Calculated properties

r²SCAN+rVV10 run on bare TiN(100), bis(ethylcyclopentadienyl)ruthenium adsorbed on a full inhibitor layer of benzenethiol (bound by PhSH → C6H5S* + ½ H2; 2.8 per nm²), 1.78 nm² cell finished: nearest-neighbor distance from the molecule's H to inhibitor C = 2.63 angstrom, vertical distance of the precursor's Ru above the undisturbed layer's highest heavy atom = 1.6 angstrom, sum of the Bader net atomic charges over the adsorbed molecule = -0.01 e